{"formula": "carbon dangling bond (three silicon neighbors) with added fluorine near the interface between SiO₂ and the polar faces of 4H-SiC (model 2)", "case": "1.0 Å into the 4H-SiC from interface 2, the C face, (000-1), of 4H-SiC against SiO2", "xc": "HSE06 hybrid DFT", "remark": "one site in one model; the site was built around H, so may be tight; a lower structure may be missing; not checked against measurements", "binding energy (positive if bound) relative to a free F atom (charge 0 before and after) [eV]": 3.47, "binding energy (positive if bound) relative to a free F atom (Fermi level at the VBM of 4H-SiC) [eV]": 3.47, "binding energy (positive if bound) relative to a free F atom (Fermi level at mid-gap of 4H-SiC) [eV]": 3.47, "binding energy (positive if bound) relative to a free F atom (Fermi level at the CBM of 4H-SiC) [eV]": 1.92}
{"formula": "Ga dangling bond (backed by three N) after F addition, near the SiO₂/GaN(11̄00) interface", "case": "0.6 Å into the GaN from interface 1", "xc": "HSE06 hybrid DFT", "remark": "one site in one model; the site was built around H, so may be tight; a lower structure may be missing; not checked against measurements", "binding energy (positive if bound) relative to a free F atom (charge 0 before and after) [eV]": 5.04, "binding energy (positive if bound) relative to a free F atom (Fermi level at the VBM of GaN) [eV]": 2.19, "binding energy (positive if bound) relative to a free F atom (Fermi level at mid-gap of GaN) [eV]": 3.80, "binding energy (positive if bound) relative to a free F atom (Fermi level at the CBM of GaN) [eV]": 5.04}
{"formula": "an O vacancy with added F near the interface of monoclinic HfO2(001) on amorphous SiO2", "case": "2.0 Å into the amorphous SiO2 from interface 1", "xc": "HSE06 hybrid DFT", "remark": "one site in one model; not checked against measurements", "binding energy (positive if bound) relative to a free F atom (charge +1 before and after) [eV]": 6.91, "binding energy (positive if bound) relative to a free F atom (Fermi level at the VBM of monoclinic HfO2) [eV]": 2.65, "binding energy (positive if bound) relative to a free F atom (Fermi level at mid-gap of monoclinic HfO2) [eV]": 5.49}
{"formula": "interfacial N dangling bond backed by two Si and one Ga, with F added, in Si₃N₄ on the polar faces of GaN", "case": "1.3 Å into the amorphous Si3N4 from interface 1, the Ga face, (0001), of GaN against Si3N4", "xc": "HSE06 hybrid DFT", "remark": "one site in one model; the site was built around H, so may be tight; a lower structure may be missing; the passivant also bonds to other atoms; not checked against measurements", "binding energy (positive if bound) relative to a free F atom (Fermi level at the VBM of GaN) [eV]": 0.72}